formula & case & functional & result & lab value \\
\hline
Hg-1212 (Ba$_{2}$CaCu$_{2}$HgO$_{6}$) & (102) face & r²SCAN & surface energy 0.83 J/m2 & - \\
rhombohedral Zn$_{2}$GeO$_{4}$ & - & r²SCAN & computed band gap 2.73 eV & band gap 4.9 eV (300 K) \\